Calculated properties

DFT-r2SCAN predicts that a (0 0 1)-oriented surface of RuSi₁₅B₈P₈ (space group C2) has a surface energy per unit area of 1.70 J/m².
DFT-r2SCAN gives a (1 0 0)-oriented surface of TaCo₄Al₃ (space group I4/mmm) a surface energy per unit area of 2.40 J/m².
DFT-r2SCAN predicts that a (0 0 1)-oriented surface of SiTeS (space group C2/m) has a surface energy per unit area of 0.04 J/m².
DFT-r2SCAN gives the (001) surface of LiNi6Ga6 (space group Immm) (no spin) a surface energy per unit area of 1.57 J/m².
DFT-r2SCAN predicts that a (1 1 0)-oriented surface of HfAu (space group P4/nmm) has a surface energy per unit area of 1.63 J/m².
r²SCAN+rVV10 gives a (101̄4)-oriented surface of RbInO₂ (space group R3̄m) a surface energy per unit area of 0.64 J/m².
r²SCAN+rVV10 gives a (1 3 0)-oriented surface of CuC₂N₃ (space group Cmcm) (remark: perhaps lowered by a distortion) a surface energy per unit area of 0.19 J/m².
r²SCAN+D3 gives a (3 1 0)-oriented surface of AsTeSe₄ (space group C2/m) (remark: perhaps lowered by a distortion) a surface energy per unit area of 0.25 J/m².